[r2SCAN+rVV10//rev-vdW-DF2] the reaction cyclo[C(CHCH2)CHCHCHCHCH]* → cyclo[C(CHCH)CHCHCHCHCH]* + H* on Ru(0001) (remark: the same calculation in rev-vdW-DF2 missed its lab check): activation energy (E_a) relative to the adsorbed reactant state = 0.50 eV, transition-state energy relative to the gas-phase reactant = -3.81 eV
[r2SCAN+rVV10//rev-vdW-DF2] the reaction MoH* → Mo* + H* on Mo(111) (remark: the same calculation in rev-vdW-DF2 missed its lab check): activation energy (E_a) relative to the adsorbed reactant state = 0.28 eV